First-principles data

## cubic HfAg₃ (Pm3̄m)
PBEsol results
N(E) within ~0.2 eV of E_F: 1.175 states/eV per atom
Fermi-surface average of v_F: 3.276 10⁵ m/s

## WZrS2Se2 (P3m1)
SCAN results
N(E) within ~0.2 eV of E_F: 0.292 states/eV per atom